Ti2TaW2N5 (P3m1), C substituting for N (next to 3 Ta and 3 Ti), 1 in 20 by HSE06 → substitution energy E_sub 1.8 eV
cubic Au (gold) (Im-3m), Re at a substitutional site, 1 out of 32 by r2SCAN → a-axis lattice constant 3.276 Å, average of the 8 shortest interatomic distances from the doping site 2.806 Å, atomic volume change ΔΩ/Ω_0 -0.226 %
TaNi6Ga (P4/mmm) by LDA (remark: doubtful: the average over energy may be far from the value at the Fermi level itself, and can even change the other way) → electronic density of states near the Fermi level (within about 0.4 eV) 0.426 states/eV per atom
rhombohedral CuAlSe2 (copper aluminium diselenide) (R3m) by r2SCAN → electronic density of states near the Fermi level (within about 0.4 eV) 0.084 states/eV per atom